Calculations on orthorhombic SrS$_2$O (Aea2) with PBEsol yield a conduction-band effective mass of 0.86 m₀.
Calculations on trigonal Bi$_2$Pb$_2$S$_5$ (P-3m1) with r2SCAN+rVV10 yield a conduction-band effective mass of 0.25 m₀.